Simulation summary

| Formula | Space group | System | Theory | Remark | Result |
|---|---|---|---|---|---|
| monoclinic hafnia | - | copper replacing hafnium, charge 0, spin 1/2, about C1 symmetry, nucleus: O with 2 Hf at 2.06 to 2.09 Å and 1 O at 2.35 Å, with the most spin | r2SCAN on HSE06 geometries | a lower, rearranged state exists | quadrupole coupling eQVzz/h of ¹⁷O -11.9 MHz; net spin on the atom (in its Voronoi cell) 0.716 electrons |
| alpha-quartz silica | P3221 | gold replacing silicon, charge -2, spin 1/2, about C1 symmetry, nucleus: O with 1 Si at 1.56 Å and 1 Au at 2.22 Å, 2.22 Å from the atom with the most spin | HSE06 | the sign means little, as η is near 1 | quadrupole coupling eQVzz/h of ¹⁷O -4.05 MHz; field-gradient asymmetry η 0.92 |